compound	symmetry	theory	result
Ag2CuNiF6	P21/c, no. 14	r²SCAN+U	calculated direct band gap 1.46 eV
K3LaSb2Te6	C2/m, no. 12	r²SCAN+rVV10	formation energy relative to the convex hull 10 meV per atom; crystal binding energy relative to isolated atoms 3.28 eV per atom; calculated density 4.82 g/cm³; heat of formation with spin-orbit effects included -0.970 eV per atom